Q: What does DFT-r2SCAN give for garnet-type calcium scandium germanate?
A: The magnetic moment per atom is 0.0 μB per atom.

Task: estimate the DFT-HSE06 result for 2H delafossite silver aluminate.
Answer: theoretical Eg^dir 4.09 eV

Q: What does DFT-HSE06 give for CsCuF4 [C2/c]?
A: The theoretical bandgap is 3.3 eV.

Q: What does DFT-PBEsol give for Li19Nb3Ru2Te6 [P4mm, No. 99]?
A: The theoretical bandgap is 0.0 eV.

Q: What does DFT-r2SCAN give for BaAg2MgV2O8 [P-3, No. 147]?
A: The E_form is -2.4 eV atom⁻¹.

Task: estimate the DFT-PBEsol result for Sc2ON [P4/mmm].
Answer: bulk resistivity at room temperature 11 μΩ·cm

Task: estimate the r2SCAN+rVV10 result for chalcopyrite cadmium silicon phosphide.
Answer: average electron effective mass 0.36 m_e

Task: estimate the DFT-HSE06 result for BaHSI [R3m, No. 160].
Answer: theoretical Eg^dir 4.94 eV